Formula, Case, Theory, Remark, Result
amorphous HfO2 with 6.7 OH per nm², "reaction O-[C2H6ClSi]* + HfCl4 → O-HfCl3* + [C2H6ClSi]Cl at a full inhibitor layer of dichlorodimethylsilane (bound by SiMe2Cl2 + H* → SiC2H6Cl* + HCl; 3.3 per nm²), 1.19 nm² cell", optB88-vdW//r2SCAN+rVV10, "not checked against measurements; from a constrained structure, not a true saddle; one patch of a glass that a learned potential made", transition-state energy (relative to the separated reactants) 1.51 eV; activation barrier (from the adsorbed state) 2.34 eV
bare TiN(100) surface, "reaction [C4H9S]* + Y(MeCp)3 → MeCp* + [C4H9S]Y(MeCp)2 (Y(MeCp)3 = tris(methylcyclopentadienyl)yttrium) at a full inhibitor layer of butanethiol (bound by BuSH → C4H9S* + ½ H2; 5.6 per nm²), less one molecule per cell,, A = 1.78 nm² per cell", rev-vdW-DF2//r2SCAN+rVV10, "not checked against measurements; from a constrained structure, not a true saddle; the reference layer relaxed to a lower form", transition-state energy (relative to the separated reactants) 4.06 eV
amorphous SiO2 with 4.1 OH per nm², "reaction O-H* + Ir(MeCp)(chd) → O-Ir(chd)* + MeCpH (Ir(MeCp)(chd) = (1,3-cyclohexadiene)(methylcyclopentadienyl)iridium), 1.45 nm² cell", optB88-vdW//r2SCAN+rVV10, not checked against measurements; one patch of a glass that a learned potential made; the slab has a lower form, reaction energy (from the separated reactants to the adsorbed products) -0.80 eV; reaction energy (from the separated reactants to the separated products) 0.62 eV; desorption energy of the gaseous product 1.42 eV
bare Ru(0001), "bis(ethylcyclopentadienyl)ruthenium adsorbed on a full inhibitor layer of (tert-butyl)(dimethylamino)dimethylsilane (bound by SiMe2(tBu)(NMe2) → SiC8H20N* + ½ H2; 1.9 per nm²), 1.57 nm² cell", rev-vdW-DF2//r2SCAN+rVV10, not checked against measurements, molecular adsorption energy (negative if bound) -0.75 eV